FeHf(BO₃)₂ (No. 2) | r²SCAN+U | bulk modulus: 159 GPa
InN (P42/mnm) | r²SCAN | bulk modulus: 130 GPa; vs experiment: InN (wurtzite, P63mc): bulk modulus = 125 GPa (X-ray diffraction)
Y2Cu2O5 (Pm) | r²SCAN+U | bulk modulus: 102 GPa
Nd₂Ni₁₂As₇ (No. 174) | r²SCAN | bulk modulus: 153 GPa
Mo₂FeB₂ (No. 127) | LDA | bulk modulus: 334 GPa
SrGa₁₂O₁₉ (No. 186) | r²SCAN | bulk modulus: 189 GPa
ZnGa₂Se₂S₂ (No. 113) | r²SCAN | bulk modulus: 50 GPa
Mo₃O₄ (No. 141) | r²SCAN+U | bulk modulus: 144 GPa
GdLuAcO3N (Pnma) | r²SCAN | bulk modulus: 147 GPa
LaAcO₃ (No. 156) | r²SCAN+rVV10 | bulk modulus: 116 GPa
Sr₃Ru₂O₉ (No. 166) | r²SCAN | bulk modulus: 122 GPa
Ge₂Ir₄O₃ (No. 2) | r²SCAN | bulk modulus: 90 GPa
Li₂Ba₄OF₈ (No. 123) | r²SCAN | bulk modulus: 60 GPa
MgGeP₂ (No. 122) | r²SCAN | bulk modulus: 71 GPa
C15 ThMg₂ | r²SCAN | bulk modulus: 51 GPa
K2PbSnBr2Cl4 (P21/m) | r²SCAN+rVV10 | bulk modulus: 25 GPa